{"compound": "SrGa₄O₇", "space_group": "No. 15", "system": "Br incorporated on the O sublattice (BrO) (site 4 of 4), 1 in 14", "method": "r2SCAN+D4", "theoretical widest DOS gap near the Fermi level EF [eV]": 2.923, "theoretical energy gap between occupied and unoccupied states [eV]": 0.000}
{"compound": "Sr₂Bi₂O₅", "space_group": "No. 62", "method": "DFT-HSE06", "theoretical widest DOS gap near the Fermi level EF [eV]": 3.269, "theoretical energy gap between occupied and unoccupied states [eV]": 3.269}
{"compound": "RaSrBr₄", "space_group": "No. 166", "system": "Bi incorporated on the Sr sublattice (BiSr), 1 in 4", "method": "DFT-HSE06", "remark": "doubtful: the run may have ended in a false, metastable or unconverged electronic or spin state", "theoretical widest DOS gap near the Fermi level EF [eV]": 2.653, "theoretical energy gap between occupied and unoccupied states [eV]": 0.387}
{"compound": "SrPbHf2O6", "space_group": "Imm2", "method": "DFT-HSE06", "theoretical widest DOS gap near the Fermi level EF [eV]": 4.692, "theoretical energy gap between occupied and unoccupied states [eV]": 4.692}